When cleavage along the (210) plane of titanium monocarbide (TiC) in Fm-3m (interlayer spacing 0.97 Å at the cut, mixed Ti/C termination on both faces) is calculated with PBEsol on rescaled r2SCAN geometries (remark: not checked against measurements), the sum of the unrelaxed surface energies of the two cleavage faces (γ1 + γ2) is 6.92 J/m2 and the maximum traction under rigid separation (estimated at the r2SCAN peak-traction opening) is 45.8 GPa.
When cleavage along the (10-10) plane of tantalum mononitride (TaN) in P-62m (ε-phase, cut across an interplanar spacing of 1.50 Å, one surface exposing both Ta and N, the opposite surface Ta-terminated) is calculated with r2SCAN meta-GGA (remark: not checked against measurements; r2SCAN probably overstates the clean faces' magnetism), the sum of the unrelaxed surface energies of the two cleavage faces (γ1 + γ2) is 7.21 J/m2, the theoretical cohesive strength for rigid-block separation is 57.8 GPa, the opening δ at σ_max is 0.51 Å and the unrelaxed cleavage energy per broken bond is 2.27 eV.
When cleavage along the (211) plane of strontium fluoride (SrF2) in Fm-3m (fluorite phase, cleavage across a 1.18 Å interlayer gap, exposing strontium and fluorine on each face) is calculated with PBEsol on rescaled r2SCAN geometries (remark: not checked against measurements), the sum of the unrelaxed surface energies of the two cleavage faces (γ1 + γ2) is 2.26 J/m2 and the maximum traction under rigid separation (estimated at the r2SCAN peak-traction opening) is 11.2 GPa.